DFT results

MgZr4Cu [P4/mmm, #123] by EAM (force field) -> C44 60.65 GPa, Poisson's ratio νH in the Hill approximation 0.348, polycrystalline longitudinal sound velocity 4.796 km/s, transverse elastic wave velocity in the polycrystal 2.315 km/s, Debye temperature from elastic constants 283.2 K
WP2 [Cmc21], +1% biaxial strain in the (100) plane by MS2 -> mean density of states in a window of roughly ±0.2 eV centred on EF 0.173 states/eV per atom
BaSrSbI [R3m, #160] by LDA -> volume 39 Å^3/atom
Ba2CuAgCd2S5 [Cm], +2.25% biaxial strain in the (001) plane by r2SCANh+SOC -> calculated E_gap 1.9 eV